Simulation summary

formula; space group; system; functional; computed largest energy gap near the Fermi level [eV]; computed highest occupied to lowest unoccupied eigenvalue gap [eV]; experiment
AlSb; -; Al_i×, 54-atom cell; PBE+D3(BJ); 0.863; 0.000; undoped AlSb (zincblende, F-43m): band gap = 1.62 eV
ordered Hf0.5Zr0.5O2; #65; -; PBE; 3.636; 3.636; -